formula  symmetry  case  method  result
chalcopyrite zinc tin nitride  -  pressure: 5 GPa  BLYP+U  V/N 13.7 Å³ per atom
Ca2Ni  I4/mcm  on the lattice of Ca2Rh  DFT-LDA  calculated band-gap energy 0.00 eV